Calculations on SrPtAs (P63/mmc) with DFT-r2SCAN yield an electrons per atom (filled shells, Pt 5d) of 9.2, a band centre from the Fermi level (filled shells, Pt 5d) of -3.05 eV, an electrons per atom (filled shells, As 4s) of 1.7, a band centre from the Fermi level (filled shells, As 4s) of -11.23 eV, an electrons per atom (filled shells, As 4p) of 4.1 and a band centre from the Fermi level (filled shells, As 4p) of -3.12 eV.

With DFT-r2SCAN, we obtain for RbYP$_{2}$O$_{7}$ (#14) an electrons per atom (filled shells, Rb 4p) of 6.0, a band centre from the valence band top (filled shells, Rb 4p) of -8.53 eV, an electrons per atom (filled shells, Y 4d) of 1.1, a band centre from the valence band top (filled shells, Y 4d) of -3.31 eV, an electrons per atom (filled shells, P 3p) of 1.1 and a band centre from the valence band top (filled shells, P 3p) of -4.91 eV.

With r2SCAN+rVV10, we obtain for C$_{7}$H$_{6}$Cl$_{3}$NO (#19) an electrons per atom (filled shells, C 2p) of 2.7, a band centre from the valence band top (filled shells, C 2p) of -4.97 eV, an electrons per atom (filled shells, H 1s) of 0.7, a band centre from the valence band top (filled shells, H 1s) of -5.44 eV, an electrons per atom (filled shells, O 2p) of 4.6 and a band centre from the valence band top (filled shells, O 2p) of -3.50 eV.

Calculations on BaCu$_{2}$Sb$_{4}$ (#70) with r2SCAN+rVV10 yield an electrons per atom (filled shells, Sb 5p) of 3.8 and a band centre from the Fermi level (filled shells, Sb 5p) of -3.25 eV.